We ran PBEsol on CuTa4W5 (space group P4/mmm) and found that its power reflection coefficient at 589 nm is 61.74 %, its real part of the complex refractive index at 589 nm is 2.960, its imaginary refractive index (589 nm) is 3.908, its real part of the complex refractive index at 193 nm is 1.569 and its imaginary refractive index (193 nm) is 3.219. When orthorhombic PdSn is calculated with r2SCAN, the power reflection coefficient at 589 nm is 59.84 %, the real part of the complex refractive index at 589 nm is 3.091, the imaginary refractive index (589 nm) is 3.749, the real part of the complex refractive index at 193 nm is 1.172 and the imaginary refractive index (193 nm) is 1.931. When hexagonal tantalum diboride (-1.5% biaxial strain in the (10-10) plane) is calculated with r2SCAN, the power reflection coefficient at 589 nm is 69.26 %, the real part of the complex refractive index at 589 nm is 2.080, the imaginary refractive index (589 nm) is 4.193, the real part of the complex refractive index at 193 nm is 2.268 and the imaginary refractive index (193 nm) is 2.064. When YAgCuSn (space group F4̄3m) (on the lattice of YAgCuPb) is calculated with PBEsol, the power reflection coefficient at 589 nm is 62.79 %, the real part of the complex refractive index at 589 nm is 2.760, the imaginary refractive index (589 nm) is 3.941, the real part of the complex refractive index at 193 nm is 0.997 and the imaginary refractive index (193 nm) is 1.967. We ran PBEsol on ordered Ta₀.₅Nb₀.₅Rh₃ (space group P4/mmm) and found that its power reflection coefficient at 589 nm is 61.30 %, its imaginary refractive index (589 nm) is 4.027 and its real part of the complex refractive index at 193 nm is 0.821. When Ag₂HgGeTe₄ (space group Pmn2₁) is calculated with mBEEF, the power reflection coefficient at 589 nm is 33.86 %, the real part of the complex refractive index at 589 nm is 3.411, the imaginary refractive index (589 nm) is 1.082, the real part of the complex refractive index at 193 nm is 1.483 and the imaginary refractive index (193 nm) is 1.928. When Mg₂Al₂O₅ (space group P6₃/mmc) is calculated with SCAN, the power reflection coefficient at 589 nm is 7.015 %, the real part of the complex refractive index at 589 nm is 1.720, the imaginary refractive index (589 nm) is 0.000, the real part of the complex refractive index at 193 nm is 1.926 and the imaginary refractive index (193 nm) is 0.253. We ran PBEsol on cadmium orthogermanate (space group I4/mmm) (on the lattice of Pb2GeO4) and found that its power reflection coefficient at 589 nm is 21.48 %, its real part of the complex refractive index at 589 nm is 2.568, its imaginary refractive index (589 nm) is 0.594, its real part of the complex refractive index at 193 nm is 2.102 and its imaginary refractive index (193 nm) is 0.957. When Zr2Co2Li (space group Immm) (-3% uniaxial strain along [010]) is calculated with r2SCAN, the power reflection coefficient at 589 nm is 55.81 %, the real part of the complex refractive index at 589 nm is 3.394, the imaginary refractive index (589 nm) is 3.378, the real part of the complex refractive index at 193 nm is 0.840 and the imaginary refractive index (193 nm) is 2.287. When Rb₂N₂F (space group C2/m) (on the lattice of K2N2F) is calculated with PBEsol, the power reflection coefficient at 589 nm is 0.051 %, the real part of the complex refractive index at 589 nm is 1.029, the imaginary refractive index (589 nm) is 0.036, the real part of the complex refractive index at 193 nm is 1.698 and the imaginary refractive index (193 nm) is 0.099. When Co₅Ru₄ (space group I4/mmm) (on the lattice of Co5Pt4) is calculated with r2SCAN, the power reflection coefficient at 589 nm is 66.59 %, the real part of the complex refractive index at 589 nm is 3.342, the imaginary refractive index (589 nm) is 4.600, the real part of the complex refractive index at 193 nm is 0.851 and the imaginary refractive index (193 nm) is 2.038. When Pb₃Au₂Zn₂P₄ (space group P3̄m1) (+2.4% shear strain between [11-20] and [0001]) is calculated with PBEsol, the power reflection coefficient at 589 nm is 56.20 %, the real part of the complex refractive index at 589 nm is 4.348, the imaginary refractive index (589 nm) is 3.332, the real part of the complex refractive index at 193 nm is 1.029 and the imaginary refractive index (193 nm) is 2.080. We ran r2SCAN on PbTiS₃ (space group Pm3̄m) and found that its power reflection coefficient at 589 nm is 53.04 %, its real part of the complex refractive index at 589 nm is 3.445, its imaginary refractive index (589 nm) is 3.096, its real part of the complex refractive index at 193 nm is 0.889 and its imaginary refractive index (193 nm) is 1.846. When PdNi₂B (space group Cmcm) (-1% biaxial strain in the (001) plane) is calculated with r2SCAN, the power reflection coefficient at 589 nm is 63.22 %, the real part of the complex refractive index at 589 nm is 2.264, the imaginary refractive index (589 nm) is 3.737, the real part of the complex refractive index at 193 nm is 1.598 and the imaginary refractive index (193 nm) is 1.769. When Cr₃RuAl₄ (space group P4/mmm) is calculated with PBEsol, the power reflection coefficient at 589 nm is 52.15 %, the real part of the complex refractive index at 589 nm is 3.270, the imaginary refractive index (589 nm) is 3.017, the real part of the complex refractive index at 193 nm is 2.691 and the imaginary refractive index (193 nm) is 1.907. When Sc₄AlInSi₄ (space group P4/m) (+2.25% shear strain between [110] and [001]) is calculated with PBEsol, the power reflection coefficient at 589 nm is 52.92 %, the real part of the complex refractive index at 589 nm is 3.973, the imaginary refractive index (589 nm) is 3.004, the real part of the complex refractive index at 193 nm is 1.433 and the imaginary refractive index (193 nm) is 2.661. We ran PBEsol on YAu₂InAl (space group P4/nmm) and found that its power reflection coefficient at 589 nm is 52.52 %, its real part of the complex refractive index at 589 nm is 2.571, its imaginary refractive index (589 nm) is 2.985, its real part of the complex refractive index at 193 nm is 1.003 and its imaginary refractive index (193 nm) is 1.834. We ran r2SCAN on GeSi₅C₅Sn (space group Pmm2) and found that its power reflection coefficient at 589 nm is 18.39 %, its real part of the complex refractive index at 589 nm is 2.465, its imaginary refractive index (589 nm) is 0.275, its real part of the complex refractive index at 193 nm is 2.697 and its imaginary refractive index (193 nm) is 2.347. We ran rMS-RPBEl on AgVS₂ (space group P6₃/mmc) and found that its power reflection coefficient at 589 nm is 37.03 %, its real part of the complex refractive index at 589 nm is 2.516, its imaginary refractive index (589 nm) is 1.903, its real part of the complex refractive index at 193 nm is 1.076 and its imaginary refractive index (193 nm) is 1.748. We ran r2SCAN on ordered Sn₀.₇₅Ge₀.₂₅Te (space group P2/c) (+3% uniaxial strain along [001]) and found that its power reflection coefficient at 589 nm is 70.89 %, its real part of the complex refractive index at 589 nm is 3.447, its imaginary refractive index (589 nm) is 5.252, its real part of the complex refractive index at 193 nm is 1.335 and its imaginary refractive index (193 nm) is 1.706. We ran PBEsol on Mg₃SnF₂ (space group Cmcm) (at 1 GPa) and found that its power reflection coefficient at 589 nm is 60.99 %, its real part of the complex refractive index at 589 nm is 3.889, its imaginary refractive index (589 nm) is 3.997, its real part of the complex refractive index at 193 nm is 0.431 and its imaginary refractive index (193 nm) is 1.529. When CrMo₂O₈ (space group P3̄m1) (on the lattice of WMo2O8) is calculated with rev-vdW-DF2, the power reflection coefficient at 589 nm is 19.15 %, the real part of the complex refractive index at 589 nm is 2.485, the imaginary refractive index (589 nm) is 0.386, the real part of the complex refractive index at 193 nm is 1.556 and the imaginary refractive index (193 nm) is 1.100. We ran PBEsol on ZrCoPtAl (space group F4̄3m) and found that its power reflection coefficient at 589 nm is 49.83 %, its real part of the complex refractive index at 589 nm is 3.652, its imaginary refractive index (589 nm) is 2.734, its real part of the complex refractive index at 193 nm is 1.821 and its imaginary refractive index (193 nm) is 2.206. We ran r2SCAN on Pd₇PbSb₂ (space group Fmmm) (on the lattice of Pd7PbAs2) and found that its power reflection coefficient at 589 nm is 64.19 %, its real part of the complex refractive index at 589 nm is 1.949, its imaginary refractive index (589 nm) is 3.616, its real part of the complex refractive index at 193 nm is 1.516 and its imaginary refractive index (193 nm) is 1.567.